Calculated properties

With r²SCAN+rVV10, we obtain for an isolated W adatom on Cu(111) with 25% Ti in the top layer (remark: the added element's arrangement is assumed) a shortest distance to an Ti atom at the transition state of the lowest-barrier hop of 2.19 Å, a transition-state height above the clean surface's topmost atom, for the lowest-barrier hop of 1.58 Å, a Bader charge at the transition state of the lowest-barrier hop of -0.16 e and an adatom local spin magnetic moment, magnitude, by Hirshfeld analysis at the saddle of the minimum-barrier hop of 0.34 Bohr magnetons.